{"compound": "ordered Si0.5Ge0.5", "space_group": "P21/m", "system": "neutral germanium on the silicon site (next to 3 Ge and 1 Si), 48-atom cell, Ge-rich growth conditions", "method": "N12", "remark": "doubtful: it includes the strain energy of another functional's geometry", "ΔEf [eV]": 0.00}